DFT results

[MS0] Y4AgSeS2 (P2/m), Te substituting for S (site 2 of 2), 1 in 8 (remark: doubtful: it includes the strain energy of another functional's geometry): energy of substitution = 1.57 eV
[HSE06] tetragonal MgIrGe (P4/nmm), Mn(Ir), 1 in 8: energy of substitution = 1.22 eV
[vdW-DF-C09] LiNbO3-type MgTiO3, Br(O), 1 in 24 (remark: doubtful: it includes the strain energy of another functional's geometry): energy of substitution = 6.05 eV
[PBEsol] modified-fluorite RuO2, P(Ru), 1 in 8: energy of substitution = -0.49 eV